First-principles data

DFT-r2SCAN gives Pd₂AgGe [#123] (same cell size and shape as Pd₂AgSn) (remark: doubtful: it relaxed to a cell whose proportions differ from the given one's by over 8%) a computed band gap of 0.0 eV.